1. isolated Mo adatom on Ti(0001) under 3% biaxial compressive strain: RPBE (remark: not checked against measurements; probably depends on the cell's size; functionals disagree on its spin; the clean slab's structure differs between functionals) hopping diffusion barrier in the easiest direction 0.158 eV
2. decomposition of surface-bound CH3CH2I to surface-bound CH2CH2I and H on Ru(0001) with 2.9 coadsorbed PF3 per nm², 1.02 nm² surface supercell: r2SCAN+rVV10//rev-vdW-DF2 (remark: the same calculation in rev-vdW-DF2 missed its lab check on clean surfaces' barriers) activation barrier from the adsorbed reactant 0.87 eV
3. Si vacancy containing added H near the interface of Si3N4 with the (001) face of Si, 3.8 Å from interface 1 on the Si side: HSE06 (remark: one site in one model; the passivant doesn't stay bonded at the defect) net spin moment (charge state +1) 0.00 μB, length of the H atom's shortest bond, to Si (charge state +1) 1.485 Å, intrinsic atomic orbital (IAO) charge of the H atom (charge state +1) -0.15 e
4. pristine (110) facet of GaP, reaction H2O(g) → OH* + H* (dissociative adsorption; OH goes to the Ga atom and H to the P atom) at two bonded surface atoms (bare Ga and bare P), 1.25 nm² surface cell: transition-state theory on RPBE//r2SCAN+rVV10 (remark: r2SCAN+rVV10 missed its lab check on barriers) log10 of the rate of crossing the barrier in s⁻¹ (from the gas at 1 Torr, per free site, 400 °C) -4.2, log10 of the rate of crossing the barrier in s⁻¹ (from the gas at 1 Torr, per free site, 550 °C) -2.9, log10 of the rate of crossing the barrier in s⁻¹ (from the gas at 1 Torr, per free site, 700 °C) -2.0, log10 of the rate constant of crossing the barrier in s⁻¹ (from the adsorbed state, 400 °C) 3.2, log10 of the rate constant of crossing the barrier in s⁻¹ (from the adsorbed state, 550 °C) 5.0, log10 of the rate constant of crossing the barrier in s⁻¹ (from the adsorbed state, 700 °C) 6.3
5. gaseous Y2(OtBu)2(C5H5)4 in the saturated vapor over solid Y2(OtBu)2(C5H5)4, molecular crystal, space group P21/c, 2 formula units per primitive cell, hypothetical packing copied from the Er analogue: PBE0-D4//rev-vdW-DF2 (remark: the same calculation in rev-vdW-DF2 missed its lab check on differences between like compounds; melting and decomposition are ignored; this method overstates metal-organics' vapor pressures, on average over tenfold; a very soft mode may overstate the entropy and pressure) mole fraction (at the temperature where the vapor pressure is 1 Torr) 0.48
6. Si0.5Ge0.5(100) with OH bonded to each dimer's Si and H bonded to its Ge, alternating from side to side along the dimer row, band of the Ge-H stretch of GeH bonded to three Si (one mode per cell) at the reacting site after the step O-H* + HfCl4 → O-HfCl3* + HCl, 1.2 nm² supercell: r2SCAN+rVV10 (remark: one random arrangement of the alloy; the product may have lower forms) mean length of the stretching bonds 1.537 Å, Cartesian force constant between the bond's two atoms (along the bond) 15.3 eV/Å²
7. first intermediate in the aqueous cleavage of the Si-Si bond of Si(SiH3)3-SiH3 (a cluster model of silicon) by water (helped by H3PO4), 3 further explicit waters, etchant at 1 mol/L, associative path; at this point: adduct: B3LYP-D4/C-PCM Si-Si distance (bond to the leaving group) 2.828 Å, Si-O distance (new bond) 1.807 Å, angle between the new bond and the bond to the leaving group 177 degrees
8. 5-atom tantalum cluster supported on clean CoSi2(111) with Si-Co-Si trilayer termination, most favorable adsorption geometry found, cluster unreacted with the surface: RPBE (remark: the same calculation in r2SCAN+rVV10 missed its lab check; a larger cell may hold a lower, longer shape) binding energy per atom against isolated adatoms (positive if bound) -0.77 eV, energy per atom relative to the bulk metal 0.74 eV, binding energy per atom against free atoms (positive if bound) 6.74 eV